{"compound": "RuTi", "space_group": "Pm-3m", "system": "Mn diffusion by exchange with a vacancy, substitutional on the Ti site, paired with V_Ti", "method": "PBEsol on r²SCAN geometries", "remark": "not checked against measurements; may not be converged with the cell's size", "binding energy of the solute–vacancy pair (positive values mean binding) [eV]": -0.20}
{"compound": "ZrSi2", "space_group": "Cmcm", "system": "V migration by the vacancy mechanism, on Zr's site, paired with a vacancy of Zr, axes c < a < b", "method": "PBEsol on r²SCAN geometries", "remark": "not checked against measurements", "binding energy of the solute–vacancy pair (positive values mean binding) [eV]": 0.34}
{"compound": "TiSi2", "space_group": "Cmcm", "system": "Cd diffusion by exchange with a vacancy, on the Si site, paired with a V_Si, axes a < c < b", "method": "PBEsol on r²SCAN geometries", "remark": "not checked against measurements", "binding energy of the solute–vacancy pair (positive values mean binding) [eV]": -0.01}
{"compound": "Ti2AlN", "space_group": "P63/mmc", "system": "Au migration by the vacancy mechanism, on Al's site, paired with a vacancy of Al", "method": "r²SCAN", "remark": "not checked against measurements", "binding energy of the solute–vacancy pair (positive values mean binding) [eV]": 0.11}
{"compound": "WC", "space_group": "P-6m2", "system": "Sn diffusion by exchange with a vacancy, substitutional on the C site, paired with V_C", "method": "PBEsol on r²SCAN geometries", "remark": "not checked against measurements", "binding energy of the solute–vacancy pair (positive values mean binding) [eV]": 0.39}
{"compound": "IrAl", "space_group": "Pm-3m", "system": "Ge diffusion by exchange with a vacancy, substitutional on the Ir site, paired with V_Ir", "method": "r²SCAN", "remark": "not checked against measurements; the ideal crystal is unstable in this method", "binding energy of the solute–vacancy pair (positive values mean binding) [eV]": 0.07}
{"compound": "NiSi2", "space_group": "Fm-3m", "system": "Cu diffusion by exchange with a vacancy, substitutional on the Ni site, paired with V_Ni", "method": "optB86b-vdW on r²SCAN geometries", "remark": "not checked against measurements", "binding energy of the solute–vacancy pair (positive values mean binding) [eV]": 0.10}
{"compound": "RhAl", "space_group": "Pm-3m", "system": "Ag diffusion by exchange with a vacancy, substitutional on the Al site, paired with V_Al", "method": "optB86b-vdW on r²SCAN geometries", "remark": "not checked against measurements", "binding energy of the solute–vacancy pair (positive values mean binding) [eV]": -0.13}
{"compound": "Mo3Si", "space_group": "Pm-3n", "system": "Y diffusion by exchange with a vacancy, substitutional on the Mo site, paired with V_Mo", "method": "RPBE on r²SCAN geometries", "remark": "not checked against measurements", "binding energy of the solute–vacancy pair (positive values mean binding) [eV]": 1.75}
{"compound": "HfN", "space_group": "Fm-3m", "system": "Ca diffusion by exchange with a vacancy, substitutional on the Hf site, paired with V_Hf", "method": "PBEsol on r²SCAN geometries", "remark": "not checked against measurements", "binding energy of the solute–vacancy pair (positive values mean binding) [eV]": 0.03}